DFT results

According to r2SCAN+rVV10, the reaction C7H18NO2Si* + H* → C3H9N + C4H10O2Si* at a full inhibitor layer of (3-aminopropyl)triethoxysilane (bound by APTES + H* → SiC7H18NO2* + C2H6O; 1.4 per nm²) on OH-terminated amorphous SiO2 (4.1 OH nm⁻²) (1.45 nm² of surface per supercell) (remark: one patch of a glass that a learned potential made; the saddle covers only part of the step; the slab has a lower form) has a H–C separation at the saddle point for the bond that forms of 1.27 Å, a dTS(Si–C) of the bond cleaved in the reaction of 2.03 Å, a dTS(O–H) of the bond cleaved in the reaction of 1.51 Å, a lower bound on the saddle-point imaginary frequency of 669 cm⁻¹ and a ZPE contribution to the barrier height of -0.18 eV.